DFT results

Calculations on tungsten carbide (WC) (space group Fm-3m) (at the lattice parameters of TiC) with DFT-PBEsol (remark: without LO-TO splitting) yield an ω_max(Γ) of 472 cm-1. Calculations on ZnAl2GeN4 (space group I-42m) with r2SCAN+SOC yield a volume per atom of 10.9 A^3/atom. With DFT (LDA), we obtain for Ca4As2ClI (space group R-3m) a m_h* (harmonic average over directions) of 0.537 m0, a Voigt–Reuss–Hill shear modulus of 24.42 GPa, a Young's modulus (Voigt–Reuss–Hill average) of 60.58 GPa, a stiffness matrix element C11 of 79.29 GPa and a stiffness matrix element C12 of 24.07 GPa. With DFT (r2SCAN), we obtain for ferroelectric lithium tantalate (uniaxial [0001] strain of +3%) a calculated band gap of 4.29 eV. Experimentally, unstrained LiTaO3 (R3c) has a band gap of 4.7 eV. With hybrid DFT (HSE06), we obtain for BSi2As (space group I-42d) ((100) in-plane biaxial strain of +1%, no out-of-plane cell relaxation) (remark: without LO-TO splitting) an ω_max(Γ) of 752 cm-1. Calculations on HfRu3N4 (space group Pm-3m) with PET-OMat-S (machine-learned potential) yield an E_f of 0.05 eV per atom. With SevenNet-l3i5 (machine-learned potential), we obtain for Ta4ON (space group I-4m2) (remark: without LO-TO splitting) an ω_max(Γ) of 591 cm-1. Calculations on Mg3Cd3Pt4Au2 (space group I4/mmm) with r2SCAN+SOC yield an E_f of -0.54 eV per atom. With DFT-PBEsol, we obtain for monoclinic zinc tungstate (uniaxial [010] strain of +1%) a strain energy of 0.462 meV atom⁻¹ and a uniaxial stress (+ tensile, − compressive) of 1.344 GPa. With DFT (LDA), we obtain for ScInPbBr6 (space group P312) an E_f of -1.47 eV per atom. With DFT (r2SCAN), we obtain for RbCdSbBr3Cl3 (space group P1) (uniaxial [100] strain of -1.6%) a volume per atom of 35.2 A^3/atom. Calculations on MnIr3 (space group Pm-3m) with hybrid DFT (HSE06) (remark: doubtful; without LO-TO splitting) yield an ω_max(Γ) of 230 cm-1.